First-principles data

Calculations on Hg1 Te2 Zn1 (#31) with r²SCAN+rVV10 and r²SCAN (remark: signs depend on the cell's orientation) yield a piezoelectric matrix element e15 (stress-charge form) of 0.07 C/m2, a piezoelectric matrix element e24 (stress-charge form) of 0.09 C/m2, a piezoelectric matrix element e31 (stress-charge form) of 0.10 C/m2, a piezoelectric matrix element e32 (stress-charge form) of 0.06 C/m2 and a piezoelectric matrix element e33 (stress-charge form) of -0.01 C/m2.
With r²SCAN, we obtain for As4 Cd1 Ge2 Zn1 (#82) (remark: signs depend on the cell's orientation) a piezoelectric matrix element e14 (stress-charge form) of -0.03 C/m2, a piezoelectric matrix element e15 (stress-charge form) of -0.01 C/m2, a piezoelectric matrix element e31 (stress-charge form) of -0.01 C/m2 and a piezoelectric matrix element e36 (stress-charge form) of -0.21 C/m2.